PdSBr (C2/m), (001) in-plane biaxial strain of -1.5% | HSE06 | calculated E_gap: 1.43 eV
CdVF6 (Fm-3m), spins ferromagnetic | LDA+U | maximum spin magnetic moment on a single atom: 1.067 Bohr magnetons
Sr₂Ga₂Bi (Cmmm) | r2SCAN | DOS within ~0.2 eV of EF: 0.498 states/eV per atom
Y₂Ag₂MgGa₂ (P1̄), ordered, space group C2/m | r2SCAN | calculated E_gap: 0.00 eV
Ag₃Mn₃VS₈ (R3̄m), same cell size and shape as Ag₃Mn₃VSe₈ | HSE06 | magnetic moment per atom: 0.87 Bohr magnetons per atom
ZrPtSe₂Te₂ (P3̄m1) | LDA | DOS within ~0.2 eV of EF: 0.245 states/eV per atom
Ni₃Pd₃InSn (Pm), (010) in-plane biaxial strain of -1% | r2SCAN | longest center-to-vertex distance in the In coordination polyhedron: 2.801 Å | (010) out-of-plane strain: 0.858 %
B₇As₃Sb₄ (R3), (0001) in-plane biaxial strain of -2.4% | HSE06 | (0001) out-of-plane strain: 0.638 %
CuSnSb (P3m1) | SevenNet-l3i5 (machine-learned potential) (remark: doubtful: it relaxed to a cell whose proportions differ from the given one's by over 8%; without LO-TO splitting) | highest optical phonon frequency at Γ: 153 cm-1
Ag5Mg3 (C2/m), on the lattice of Ag5Ga3 | PBEsol | DOS within ~0.2 eV of EF: 0.280 states/eV per atom
HfZrSeO₅ (Pm), uniaxial strain ∥ [010]: -1.5% | HSE06+D3 | calculated E_gap: 1.78 eV
MnAl₂SnO₆ (R3) | GW (G0W0 from r²SCAN) | calculated E_gap: 3.42 eV
C₂H₈N₆NiS₂ (P2₁/c), at a pressure of 1 GPa | LDA (remark: doubtful) | harmonic average of the effective mass of holes over crystal directions: 5.432 m_e
FrAg₃S₂ (P3̄m1) | PBEsol (remark: without LO-TO splitting) | highest optical phonon frequency at Γ: 362 cm-1
BrI (Cmcm), (001) in-plane biaxial strain of -1% | LDA | electron effective mass: 0.85 m_e
Mg₂HfZrN₄ (P2/m) | HISS+SOC (remark: doubtful) | electron effective mass: 0.36 m_e
Pt₂ZnGa₂ (P3̄m1) | HSE06 | bulk modulus K: 149 GPa
Li₂BaSiSe₄ (I4̄2m) | r2SCAN | cell volume per atom: 25.2 A^3/atom
BaCaPH (P63mc) | PBEsol+D3 | cell volume per atom: 25.3 A^3/atom
Ba₃Bi₂O₇ (I4/mmm) | WC | DOS within ~0.4 eV of EF: 0.141 states/eV per atom
Ba₂Lu₂O₅ (P4/mmm) | HISS+SOC | calculated Eg^dir: 4.083 eV | Voigt–Reuss–Hill shear modulus: 28.52 GPa | Hill Young's modulus EH: 78.72 GPa | C11: 159.8 GPa | C12: 154.8 GPa | C13: 62.12 GPa
Ga₂TeSe₂ (P1), (001) in-plane biaxial strain of -2.4% | r2SCAN | harmonic average of the effective mass of holes over crystal directions: 0.336 m_e | elastic strain energy: 8.869 meV/atom | direction-averaged in-plane stress σip (positive for tension): -2.177 GPa
Ni₂CuSn (Fm3̄m), uniaxial strain ∥ [110]: +2% | HSE03 | calculated E_gap: 0.00 eV
Rb₂LiAsF₆ (Fm3̄m) | rVV10 | calculated E_gap: 4.55 eV